LiMgIrH6 (lithium magnesium iridium hydride) [P-43m]
functional: r2SCAN meta-GGA
cohesive energy with spin-orbit coupling: 3.11 eV/atom

Rb2NaTaS4 [P-1]
functional: r2SCAN+rVV10
cohesive energy with spin-orbit coupling: 4.31 eV/atom

Rb4IrO4 [I4/m]
functional: r2SCAN meta-GGA
cohesive energy with spin-orbit coupling: 3.65 eV/atom

Li8Ta2O9 (lithium tantalum oxide) [P-1]
functional: r2SCAN meta-GGA
cohesive energy with spin-orbit coupling: 5.42 eV/atom

Hf2ON2 [C2]
functional: r2SCAN meta-GGA
cohesive energy with spin-orbit coupling: 7.28 eV/atom

LaTiTaO6 [Pna21]
functional: r2SCAN meta-GGA
cohesive energy with spin-orbit coupling: 7.15 eV/atom

CaIrPt intermetallic [Imma]
functional: r2SCAN meta-GGA
cohesive energy with spin-orbit coupling: 5.30 eV/atom

Na5TaS4Cl2 [Amm2]
functional: r2SCAN+rVV10
cohesive energy with spin-orbit coupling: 3.93 eV/atom

Rb4HfO4 (rubidium hafnium oxide) [P-1]
functional: r2SCAN meta-GGA
cohesive energy with spin-orbit coupling: 4.49 eV/atom

RbLi2OsCl8 (rubidium lithium osmium chloride) [P-1]
functional: r2SCAN+rVV10
cohesive energy with spin-orbit coupling: 3.29 eV/atom

(NH4)3Ta2(NH)3Cl7 [Cmcm]
functional: r2SCAN+rVV10
cohesive energy with spin-orbit coupling: 3.76 eV/atom

MnTa2S6 (manganese tantalum sulfide) [C2/m]
functional: r2SCAN+rVV10
cohesive energy with spin-orbit coupling: 5.21 eV/atom

NaLi6IrO6 [C2/m]
functional: r2SCAN meta-GGA
cohesive energy with spin-orbit coupling: 4.16 eV/atom

Cu3TaNbO8 (copper tantalum niobium oxide) [P1]
functional: r2SCAN meta-GGA
cohesive energy with spin-orbit coupling: 5.64 eV/atom

tantalum dioxide chloride (TaO2Cl) [Cmcm]
functional: r2SCAN+rVV10
cohesive energy with spin-orbit coupling: 6.40 eV/atom